[HSE06] diamond cubic Si in Fd-3m, interstitial Ti, charge +1, spin 3/2, about Td symmetry, nucleus: Si with 4 Si at 2.35 to 2.36 Å, 4.53 Å from the atom with the most spin, mean of 12 alike: Voronoi spin population of the atom = 0.007 electrons, s contribution to the site's PAW-sphere spin magnetisation = 0.001 electrons, integrated p spin density inside the atomic PAW sphere = -0.002 electrons, d contribution to the site's PAW-sphere spin magnetisation = 0.002 electrons
[PBEsol on HSE06 geometries] monoclinic hafnium oxide in P2_1/c, (F_O + F_i) complex, charge +1, spin 1/2, on the O site with 3 Hf at a mean 2.08 Å, about C1 symmetry, nucleus: Hf with 7 O at 2.06 to 2.20 Å, 2.16 Å from the atom with the most spin (remark: a lower, rearranged state exists): Voronoi spin population of the atom = -0.011 electrons
[HSE06] 4H-silicon carbide, Zn_Si, 4H polytype, charge 0, spin 1, on the hexagonal site of Si, about Cs symmetry, nucleus: Si with 4 C at 1.87 to 1.90 Å, 1.87 Å from the atom with the most spin: Voronoi spin population of the atom = 0.009 electrons, s contribution to the site's PAW-sphere spin magnetisation = -0.002 electrons, integrated p spin density inside the atomic PAW sphere = -0.002 electrons, d contribution to the site's PAW-sphere spin magnetisation = 0.009 electrons
[PBEsol on HSE06 geometries] beta-silicon nitride, (Si_N + O_i) complex, charge 0, spin 1/2, on the N site with 3 Si at a mean 1.74 Å, about C1 symmetry, nucleus: Si with 4 N at 1.72 to 1.82 Å, 3.0 Å from the atom with the most spin (remark: this charge is never the stable one): Voronoi spin population of the atom = 0.010 electrons
[DD-PBE0 on HSE06 geometries] ordered Hf0.5Zr0.5O2 in Pc, (Al_Hf + Vac_O) complex, polar orthorhombic phase, Hf and Zr in alternate (001) planes, charge 0, spin 1/2, on the O site with 2 Hf and 2 Zr at a mean 2.19 Å, about C1 symmetry, nucleus: Hf with 6 O at 2.03 to 2.21 Å, with the most spin: Voronoi spin population of the atom = 0.261 electrons
[r2SCAN on HSE06 geometries] disilicon dinitride oxide in Cmc2_1, P_Si, charge 0, spin 1/2, about C1 symmetry, nucleus: Si with 1 O at 1.63 Å and 3 N at 1.71 to 1.72 Å, 2.98 Å from the atom with the most spin (remark: this charge is never the stable one): Voronoi spin population of the atom = 0.012 electrons
[PBEsol on HSE06 geometries] α-quartz SiO2 in P3221, interstitial Si, charge +3, spin 1/2, about C1 symmetry, nucleus: Si with 3 O at 1.58 to 1.78 Å and 1 Si at 2.61 Å, part of the defect and with the most spin (remark: this charge is never the stable one): Voronoi spin population of the atom = 0.592 electrons
[r2SCAN on HSE06 geometries] α-alumina, P_Al, charge +1, spin 1/2, about C3 symmetry, nucleus: P with 3 O at 1.64 Å, part of the defect and with the most spin (remark: this charge is never the stable one): Voronoi spin population of the atom = 0.477 electrons